Simulation summary

crystal  case  theory  remark  result
single H-for-Ru substitution 2.1 Å under the mixed Al–Ru termination of RuAl(110)  H in a side position in the vacancy, including vacancy formation  BEEF-vdW on rescaled rev-vdW-DF2 geometries  the same calculation in rev-vdW-DF2 missed its lab check on pure metals  E_subst(H_Ru) relative to ½ H2(g) and Ru(s) 1.42 eV; segregation energy relative to the equivalent site 4.2 Å below the surface (negative if this site is favored) -0.46 eV
single Ru-for-Si substitution 3.3 Å under the mixed Ni–Si termination of NiSi(010)  axes chosen so that b < a < c  rev-vdW-DF2  this method missed its lab check on pure metals  Ru-for-Si substitution energy vs. solid ruthenium and silicon 1.75 eV; segregation energy relative to the equivalent site 5.0 Å below the surface (negative if this site is favored) -1.00 eV
Sn_Ti in C49-TiSi2(021) (Si termination, site depth 4.2 Å)  b the longest axis and a the shortest  rev-vdW-DF2  this method missed its lab check on pure metals; the real surface would probably be partly covered by its own adatoms  E_f(Sn_Ti) with μ_Sn from solid α-Sn and μ_Ti from solid Ti 5.64 eV
P substituted at the Ru position in non-crystalline Ru37Ta37N26  averaged over sites  PBEsol on r2SCAN geometries  not checked against measurements; a learned potential made the glass; only 2 sites gave a value  substitutional formation energy referenced to bulk P and bulk Ru -1.09 eV
Sn substituting for one Si atom in the outermost atomic layer of Si-terminated ZrSi2(021)  c < a < b setting  BEEF-vdW on rescaled rev-vdW-DF2 geometries  the same calculation in rev-vdW-DF2 missed its lab check on pure metals  E_f(Sn_Si) with μ_Sn from solid α-Sn and μ_Si from solid Si -0.23 eV; segregation energy relative to the equivalent site 5.6 Å below the surface (negative if this site is favored) -1.71 eV
(111) face of copper with one zirconium atom incorporated substitutionally in its first atomic layer  -  BEEF-vdW on rescaled rev-vdW-DF2 geometries  the same calculation in rev-vdW-DF2 missed its lab check on pure metals  Zr-for-Cu substitution energy vs. solid zirconium and copper 0.45 eV; segregation energy relative to the equivalent site 4.1 Å below the surface (negative if this site is favored) 0.00 eV
Zr in place of one Si atom in the top plane of the Si-terminated tetragonal WSi2(112) surface  -  RPBE on rescaled rev-vdW-DF2 geometries  the same calculation in rev-vdW-DF2 missed its lab check on pure metals  Zr-for-Si substitution energy vs. solid zirconium and silicon -0.34 eV; segregation energy relative to the equivalent site 4.4 Å below the surface (negative if this site is favored) -1.75 eV
Hf in place of one Co atom 1.9 Å below the Co/Si-terminated CoSi2(110) surface  Hf relaxes off the site  RPBE on rescaled rev-vdW-DF2 geometries  the same calculation in rev-vdW-DF2 missed its lab check on pure metals; a host atom moved far off its site; metastable, as the impurity lies lower away from the site  incorporation energy of Hf in place of Co with respect to crystalline Hf and ferromagnetic crystalline Co 1.22 eV; segregation energy relative to the equivalent site 3.8 Å below the surface (negative if this site is favored) -0.97 eV
Mo/Si-terminated tetragonal MoSi2(110) surface with one top-plane Si atom replaced by Hf  -  r2SCAN+rVV10 on rescaled rev-vdW-DF2 geometries  the same calculation in rev-vdW-DF2 missed its lab check on pure metals  Hf-for-Si substitution energy vs. solid hafnium and silicon 0.10 eV; segregation energy relative to the equivalent site 4.5 Å below the surface (negative if this site is favored) -1.51 eV
K substituted at the Ta position in non-crystalline Ta39Al14N47  averaged over sites  RPBE on r2SCAN geometries  not checked against measurements; a learned potential made the glass  substitutional formation energy referenced to bulk K and bulk Ta 3.27 eV
Pd substituted at the Ta position in non-crystalline TaB2  averaged over sites  PBEsol on r2SCAN geometries  not checked against measurements; a learned potential made the glass  substitutional formation energy referenced to bulk Pd and bulk Ta 1.74 eV
Pd in place of one Ir atom in the top plane of the stepped Ir(211) surface  -  r2SCAN+rVV10 on rescaled rev-vdW-DF2 geometries  the same calculation in rev-vdW-DF2 missed its lab check on pure metals  Pd-for-Ir substitution energy vs. solid palladium and iridium -0.62 eV; segregation energy relative to the equivalent site 4.6 Å below the surface (negative if this site is favored) -1.08 eV
Mg substituted at the Ru position in non-crystalline Ru80P20  averaged over sites  PBEsol on r2SCAN geometries  not checked against measurements; a learned potential made the glass  substitutional formation energy referenced to bulk Mg and bulk Ru -0.18 eV
Ag on one Ti site 4.2 Å below the TiN(100) surface  -  BEEF-vdW on rescaled rev-vdW-DF2 geometries  the same calculation in rev-vdW-DF2 missed its lab check on pure metals  Ag-for-Ti substitution energy vs. solid silver and titanium 6.66 eV
P substituted at the W position in non-crystalline W4N  averaged over sites  RPBE on r2SCAN geometries  not checked against measurements; a learned potential made the glass  substitutional formation energy referenced to bulk P and bulk W -0.35 eV
single Nb-for-Ti substitution 0.8 Å under the mixed Si–Ti termination of TiSi(210)  axis convention b < c < a  rev-vdW-DF2  this method missed its lab check on pure metals  Nb-for-Ti substitution energy vs. solid niobium and titanium 0.21 eV; segregation energy relative to the equivalent site 5.1 Å below the surface (negative if this site is favored) -0.06 eV
substitutional Pd impurity at a lattice site 4.4 Å beneath the (110) surface of W  -  BEEF-vdW on rescaled rev-vdW-DF2 geometries  the same calculation in rev-vdW-DF2 missed its lab check on pure metals  Pd-for-W substitution energy vs. solid palladium and tungsten 1.34 eV
Be substituted at the Ta position in non-crystalline Ta50Si20N30  averaged over sites  RPBE on r2SCAN geometries  not checked against measurements; a learned potential made the glass  substitutional formation energy referenced to bulk Be and bulk Ta 1.01 eV
one Zr atom replacing one Si atom 1.5 Å under the Si-terminated (011) face of IrSi  axes chosen so that b < a < c  RPBE on rescaled rev-vdW-DF2 geometries  the same calculation in rev-vdW-DF2 missed its lab check on pure metals; a whole plane shifted sideways, so it may depend on the slab's size  Zr-for-Si substitution energy vs. solid zirconium and silicon 0.68 eV
Hf substituted at the Ta position in non-crystalline Ta50Si20N30  averaged over sites  r2SCAN  not checked against measurements; a learned potential made the glass  substitutional formation energy referenced to bulk Hf and bulk Ta -0.75 eV
Ti on Ru's site in amorphous Ru72B28  mean over sites  RPBE on r2SCAN geometries  not checked against measurements; a learned potential made the glass  substitutional formation energy referenced to bulk Ti and bulk Ru -1.62 eV
Ir substituting for one Al atom at a depth of 2.2 Å in Al/Ir-terminated IrAl(110)  -  RPBE on rescaled rev-vdW-DF2 geometries  the same calculation in rev-vdW-DF2 missed its lab check on pure metals  Ir-for-Al substitution energy vs. solid iridium and aluminum 3.38 eV; segregation energy relative to the equivalent site 4.4 Å below the surface (negative if this site is favored) -0.50 eV
(100) face of molybdenum with one silver atom incorporated substitutionally in its first atomic layer  -  r2SCAN+rVV10 on rescaled rev-vdW-DF2 geometries  the same calculation in rev-vdW-DF2 missed its lab check on pure metals  Ag-for-Mo substitution energy vs. solid silver and molybdenum -0.49 eV; segregation energy relative to the equivalent site 4.6 Å below the surface (negative if this site is favored) -2.66 eV
Re substituted at the Ta position in non-crystalline Ni50Ta50  averaged over sites  PBEsol on r2SCAN geometries  not checked against measurements; a learned potential made the glass; only 2 sites gave a value  substitutional formation energy referenced to bulk Re and bulk Ta -0.17 eV